Simulation summary

formula & symmetry & system & theory & remark & result \\
\hline
cubic strontium titanium trioxide & No. 221 & substitutional Mo impurity at the Sr site (Mo(Sr)) & HSE06 hybrid DFT & a charge may not be stable & emission FWHM at 300 K for hole capture in charge state +3 0.66 eV \\
β-Si3N4 & P63/m & Ta on Si's site & DD-RSH-CAM & this method missed its lab check on levels & emission FWHM at 300 K for hole capture in charge state 0 0.68 eV \\